Calculated properties

Co2Cu2NiAl5 (P-1) / PBEsol / formation energy -0.46 eV/atom
CsZn4P3 (R-3m) / r²SCAN / formation energy -0.38 eV/atom
Hg4ZnSeTe4 (R3m) / LDA (remark: doubtful: it includes the strain energy of another functional's geometry) / formation energy -0.10 eV/atom
Ba2InSbP (P21/m) / HSE06 (remark: doubtful: it includes the strain energy of another functional's geometry) / formation energy -0.93 eV/atom
Au2AgZn (P4/mmm) / PBEsol / formation energy -0.16 eV/atom
Ag3NbSeTe3 (Ima2), Cm order with 42% unlike pairs / HSE06 / formation energy -0.41 eV/atom
InAl2C (P63/mmc) / vdW-DF-C09 / formation energy -0.01 eV/atom
In2Si5 (R-3m) / RPA@r2SCAN / formation energy 0.52 eV/atom
Lu3CuSiSe7 (P63) / N12 (remark: doubtful: it includes the strain energy of another functional's geometry) / formation energy -1.15 eV/atom
MgPb2Sn2Te5 (R3m) / mBEEF (remark: doubtful: it includes the strain energy of another functional's geometry) / formation energy -0.42 eV/atom
ZrTaSn2Te8 (P2/m) / rev-vdW-DF2 / formation energy -0.34 eV/atom
BaPdRuGe2 (I-4m2) / OFR2 (remark: doubtful: it includes the strain energy of another functional's geometry) / formation energy -0.60 eV/atom
ZnMg2S3 (P3m1) / r²SCAN / formation energy -1.42 eV/atom
Mn6IrCo (P4/mmm) / OFR2 (remark: doubtful: it includes the strain energy of another functional's geometry) / formation energy 0.03 eV/atom
Zr6CuP2 (P-62m) / TM / formation energy -0.79 eV/atom
Mo5CoPd3Pt (Pmm2) / HSE06 / formation energy -0.01 eV/atom
Ta4ReWMnFe (Pmm2) / r²SCAN (remark: doubtful) / formation energy -0.16 eV/atom
HfPtVS6 (P-31c) / r2SCAN+D3(BJ) / formation energy -1.07 eV/atom
V2CrIr9 (P4/mmm) / PBEsol / formation energy -0.39 eV/atom
C21H12OTe2 (P2/c) / PBEsol+D3(BJ) (remark: doubtful: it includes the strain energy of another functional's geometry) / formation energy 0.11 eV/atom
VHfTaS6 (R-3), R-3 order with 100% unlike pairs / r2SCAN+D3(BJ) / formation energy -1.41 eV/atom
CaMg2Ag4 (I4/mmm) / HSE06 (remark: doubtful: it includes the strain energy of another functional's geometry) / formation energy -0.22 eV/atom
BeCd2Se2Te (P3m1) / MACE-MPA-0 (machine-learned potential) / formation energy -0.55 eV/atom
Pb2ZnS3 (Amm2) / r²SCAN / formation energy -0.55 eV/atom
Ba2Pt4Sn3Bi (P-4m2) / MS1 / formation energy -0.80 eV/atom
PdNiCuSn (Pmmm) / MACE-MPA-0 (machine-learned potential) / formation energy -0.23 eV/atom
ZnPbTe2 (P4/mmm) / PBEsol / formation energy -0.14 eV/atom
Pu3Sn (P4mm) / PBEsol (remark: doubtful) / formation energy -0.51 eV/atom
Mn2Fe5Pd3 (P2/m) / SevenNet-l3i5 (machine-learned potential) / formation energy -0.01 eV/atom
Rb2HfClBr5 (I4mm) / rSCAN (remark: doubtful: it includes the strain energy of another functional's geometry) / formation energy -2.03 eV/atom
PdTeI2 (P21/m) / LDA / formation energy -0.59 eV/atom
GeSb2Te4 (I-4m2) / LDA (remark: doubtful: it includes the strain energy of another functional's geometry) / formation energy 0.04 eV/atom; vs observed: GeSb2Te4 (phase not stated): formation enthalpy -92 kJ/mol